Calculated properties

## NaCl-type MgO with 8 Sr substituted for Mg per 16 formula units, one quasi-random cell, stress-free
HSE06 on r²SCAN+rVV10 geometries results
remark: not checked against measurements
energy relative to 0.5 rock-salt MgO + 0.5 rock-salt SrO: 395.5 meV per formula unit

## amorphous oxide of In and Zn in the atomic ratio 1:1, Zn atom (bonded to 4 O at 1.95 to 2.16 Å), defect-free, quenched sample 3
r²SCAN with semicore states results
remark: such values missed their lab check; a learned potential made the glass
⁶⁷Zn quadrupole coupling C_Q (eQV_zz/h): 53.3 MHz

## gas-phase reaction Ir(EtCp)(cod) + H2O → Ir(OH)(cod) + EtCpH, cod: 1,5-cyclooctadiene
PBE0-D3(BJ) results
remark: not checked against measurements
enthalpy change of the reaction at 298 K: 210.3 kJ mol⁻¹
reaction entropy at 298 K and 1 bar: 55 J/(mol K)

## amorphous In-Ga oxide (In:Ga = 1:2), In atom (neighbours O at 2.03, 2.04, 2.20, 2.22 and 2.30 Å; H at 2.19 Å; nearest metal Ga at 3.07 Å; 2.19 Å from the defect) at an O vacancy holding two H (charge +1; as two H on metals; the missing O was bonded to 1 In and 2 Ga; nearest metals Ga at 1.8 Å, In at 2.4 Å, In at 3.1 Å, Ga at 3.3 Å and Ga at 3.4 Å)
HSE06 on r²SCAN geometries results
remark: a learned potential made the glass; this form is never the stable one in HSE06
s-orbital spin population in the atom's PAW sphere: -0.004 electrons
on-site p spin magnetisation within the PAW radius: -0.001 electrons
n_d↑ − n_d↓ in the atom's PAW sphere: 0.003 electrons

## gaseous Ru(NMe2)2, name: bis(dimethylamido)ruthenium
ωB97X-D3(BJ) results
stockholder (Hirshfeld) charge on Ru: 0.29 e
Hirshfeld charge per dimethylamido ligand: -0.14 e
net Hirshfeld spin population at the Ru site: 1.77
Hirshfeld spin population per dimethylamido ligand: 0.12

## vacant O site near the interface of (001)-oriented monoclinic ZrO2 on amorphous SiO2, 1.5 Å into the monoclinic ZrO2 from interface 1, at a site bonded to 3 Zr
r2SCAN meta-GGA results
remark: one site in one model; includes a wider rearrangement of the stack; the same calculation in HSE06 missed its lab check
effective Hubbard correlation energy U of the defect at charge +1: 0.64 eV

## polar orthorhombic HfO2 (space group 29) with cation-site Al at 6.25% and compensating O vacancies on 1.56% of the O sublattice, stress-free, one quasi-random Hf30Al2O63 cell, lowest unconstrained path found for polarization reversal in 32 formula units
r²SCAN+rVV10 results
remark: the saddle is unconfirmed
V‡ per cation site: 32.96 Å³
theoretical band gap (at the transition state): 4.37 eV

## interstitial O in amorphous In-Ga-Zn-O with an In:Ga:Zn atomic ratio of 3:2:1, at a site where it rests at charge 0 as a peroxide ion, with O bonded to In at 2.35 Å, In at 2.38 Å, In at 2.44 Å, and O bonded to In at 2.13 Å, In at 2.17 Å, In at 2.43 Å, Fermi level at the conduction band minimum, against ½O2
HISS results
remark: a learned potential made the glass; not checked against measurements, and a related check on crystals missed; a single hole may be bound too weakly; one site in one model
formation energy of the defect in the -1 charge state: -0.50 eV